First-principles data

| formula | symmetry | system | functional | remark | result | lab value |
|---|---|---|---|---|---|---|
| B4NPAs2 | Pmm2, No. 25 | - | GFN1-xTB (tight binding) | - | frequency of the lowest Γ-point optical mode (negative values denote imaginary frequencies) -321.4 cm^-1 | - |
| Pt2CdCoO4 | P2/m, No. 10 | - | r2SCAN | doubtful: it includes the strain energy of another functional's geometry | E_form -0.79 eV/atom | - |
| K2CuPCl6 | Fm-3m, No. 225 | - | SevenNet-l3i5 (machine-learned potential) | - | E_form -1.06 eV/atom | - |
| PbTiCSn | Pmm2, No. 25 | at a pressure of 2 GPa | PBE+D3(BJ) | - | longest Sn bond length in the first coordination shell 2.138 Å; (V − V0)/V0 -2.744 % | - |
| GaAs | R-3m, No. 166 | using the GaP cell parameters | PBE | - | second-order elastic constant C33 189.3 GPa; second-order elastic constant C44 31.44 GPa; νH 0.337; polycrystalline longitudinal elastic wave velocity vl 5.175 km/s; transverse elastic wave velocity in the polycrystal 2.567 km/s; Debye temperature (elastic) 308.8 K | unstrained GaAs (F-43m): transverse speed of sound 3.35 km/s (single crystal, 300 K, piezoelectrically active shear mode); unstrained GaAs (cubic, F-43m): longitudinal speed of sound 5.2 km/s, Debye temperature 344 K; unstrained GaAs (sphalerite, F-43m): Poisson's ratio 0.29 |
| orthorhombic SiS2 | - | - | HSE06@PBE | - | computed smallest direct gap 4.119 eV | - |
| Y5VCu5 | Cmcm, No. 63 | - | PBE | - | a-axis length 3.856 Å; cell parameter along the b axis 10.28 Å; c lattice constant 23.64 Å | - |
| Ti4Fe2O | C2/m, No. 12 | - | r2SCAN | doubtful | average DOS within approximately ±0.2 eV of the Fermi level 0.818 states/eV per atom | - |